DFT results

At the BEEF-vdW on rev-vdW-DF2 geometries level, an ordered monolayer of the amine C10H6F17N (R-NH2 → RNH2*, R = 1H,1H,2H,2H-perfluorodecyl) on bare Ru(0001) (remark: this kind of calculation missed its lab check) shows a packing density with the lowest energy per molecule (out of 2.27, 2.65 and 3.17) of 2.65 molecules/nm².
At the DFT-HSE06 level, interstitial O near the interface of amorphous Al2O3 on amorphous SiO2 (2.6 Å into the amorphous Al2O3 from interface 1, bonded to 1 Al + 1 Si at charge +1, bonded to 1 Al + 1 Si at charge -2) (remark: one site in one model; the defect moves or rebonds away from this site; its depth differs with its charge; this method missed its lab check) shows an isotropic O-17 hyperfine coupling of the atom with the most spin (charge state -1) of -80.4 MHz.